{"compound": "YB4", "space_group": "P4/mbm", "system": "In substituting for Y, 1 in 8", "method": "GGA-PBEsol", "remark": "doubtful: the result may have an error that comes from the set-up or the analysis", "⟨dNN⟩ (dopant site, 18-fold coordination) [Å]": 2.908}
{"compound": "Zr2Ni4ZnAl", "space_group": "No. 164", "system": "(10-10) surface, 3.5 Å thick", "method": "GGA-PBEsol", "computed Eg [eV]": 0.00}
{"compound": "zinc silicate-V", "space_group": "No. 74", "system": "Mg incorporated on the Zn sublattice (site 3 of 3), sublattice concentration 1/8", "method": "SevenNet-0 (machine-learned potential)", "substitutional energy [eV]": -2.93}
{"compound": "AlGaN2", "space_group": "P3m1", "system": "(11-20) surface, 7.9 Å film", "method": "DFT-LDA", "remark": "doubtful: it includes the strain energy of another functional's geometry", "surface formation energy [J/m²]": 2.33}